Calculated properties

freestanding HfO₂ membrane with (110) faces and 6 cation layers, derived from the tetragonal P42/nmc polymorph, 2 oxygen per 26 Å² of each face exchanged for 2 fluorine apiece, indices for lattice parameters 3.6, 3.6 and 5.2 Å / r2SCAN on r2SCAN+rVV10 geometries (remark: not checked against measurements; it may have no barrier to the lower form; only metastable) / surface energy (mean of both faces, relative to the crystal and free HF and H2O at 0 K) -1.57 J/m2 / energy relative to the bulk monoclinic (P21/c) phase and free HF and H2O at 0 K -278.5 meV per cation / magnitude of the difference between its faces' vacuum levels 0.00 eV
a free-standing (-111) film of 6 cation layers cut from monoclinic (P21/c) ZrO2, with 2 H2O taken up on each face per 44 Å² cell / r2SCAN on r2SCAN+rVV10 geometries (remark: the same calculation in r2SCAN+rVV10 missed its lab check) / surface energy (mean of both faces, relative to the crystal and free H2O at 0 K) 0.20 J/m2 / energy change from the bare film (per H2O taken up, negative if favorable) -1.296 eV
freestanding (111)-oriented Hf₀.₅Zr₀.₅O₂ thin film 5 cation layers thick, cut from the ferroelectric orthorhombic Pca2_1 phase, polarization along c, alternating Hf and Zr planes, 1×2 supercell, 1 O²⁻ moved from the negative to the positive surface per 91 Å² cell / r2SCAN+rVV10 (remark: not checked against measurements) / surface energy (mean of both faces) 1.60 J/m2 / energy relative to the bulk monoclinic (P21/c) phase 490.9 meV per cation / energy of the crystal that it was cut from relative to the bulk monoclinic (P21/c) phase 38.7 meV per cation / energy change from the bare film (per pair of charges put on the faces, negative if favorable) -0.750 eV / vacuum level at the polarization's positive face minus that at its negative face 0.26 eV / change in ionisation energy from the bare film (from the bulk band edge, mean of both faces) -0.11 eV